CsKTl2Se4 [I422] was studied in r2SCAN, where its E_f equals -0.80 eV/atom.

Within LDA, the Na2AgAsS4 (100) surface [I-4] (10.5 Å film) is found to have an ionization energy of 5.79 eV.

Ti4SnN2O [P-6m2] was studied in SevenNet-l3i5 (machine-learned potential), where its shear modulus (VRH average) equals 72.51 GPa, its Hill-averaged Young's modulus equals 192.0 GPa, its elastic modulus C11 equals 289.6 GPa, its elastic modulus C12 equals 129.5 GPa, its elastic modulus C13 equals 122.3 GPa and its elastic modulus C33 equals 306.0 GPa.

A sheet of Hf2S3Te [Pm] (1 layer) was studied in r2SCAN+D3(BJ), where its CBM depth below vacuum equals 4.93 eV.

Neutral oxygen at an interstitial site in SrAuAs [P-6m2] (36-atom cell, from the pure elements) was studied in HSE06 (remark: doubtful: it includes the strain energy of another functional's geometry), where its energy of formation equals -2.01 eV.

Within r2SCAN, Lu substituting for Hf in Mg2HfSnO6 [R3] (1 in 4) is found to have a net spin magnetization integrated over the cell of 1 μ_B and a maximum spin magnetic moment on a single atom of 0.103 μ_B.

Pd5Zn [P4/mmm] was studied in BEEF-vdW, where its computed bandgap energy equals 0.00 eV.

the SrPdP (11-20) surface [P6_3/mmc] (4.1 Å film) was studied in PET-MAD-S 1.6 (machine-learned potential), where its surface energy per unit area equals 1.02 J m-2.

Within vdW-DF3-opt2, the anti-PbCl2-type rubidium telluride (010) surface (11.0 Å film) is found to have an ionization energy of 3.44 eV. Experiment gives Rb2Te (phase not stated) an ionisation energy of 3.7 eV (photoemission threshold).

the VPd5 (010) surface [Cmmm] (22.8 Å film) was studied in r2SCAN, where its density of states within about 0.2 eV of the Fermi energy equals 0.960 states/eV per atom, its spin polarisation of the electronic states near the Fermi level equals 42.52 % and its maximum spin magnetic moment on a single atom equals 1.606 μ_B.

Within PBEsol, BeZnSe2 [Pmc2_1] is found to have an average volume per atom of 19.5 Å³ per atom.

the Ti5In2Sb (100) surface [I4/mmm] (8.3 Å film) was studied in r2SCAN, where its density of states within about 0.2 eV of the Fermi energy equals 0.956 states/eV per atom.